{"compound": "NaSmTe2", "space_group": "#166", "method": "r2SCAN+rVV10", "remark": "without LO-TO splitting", "highest Γ-point phonon frequency [1/cm]": 163}
{"compound": "Ba5Bi3F", "space_group": "I4/mcm", "method": "r2SCAN+rVV10 and r2SCAN", "average LO phonon energy [meV]": 13}
{"compound": "ZnV3O8", "space_group": "#45", "method": "r2SCAN+U and HSE06", "11 component of the elastic stiffness tensor in Voigt notation [GPa]": 206, "12 component of the elastic stiffness tensor in Voigt notation [GPa]": 103, "13 component of the elastic stiffness tensor in Voigt notation [GPa]": 84.1, "22 component of the elastic stiffness tensor in Voigt notation [GPa]": 194, "23 component of the elastic stiffness tensor in Voigt notation [GPa]": 89.0, "33 component of the elastic stiffness tensor in Voigt notation [GPa]": 158}
{"compound": "AuIrF6", "space_group": "#2", "method": "r2SCAN and HSE06", "highest infrared-active longitudinal optical mode frequency [1/cm]": 654}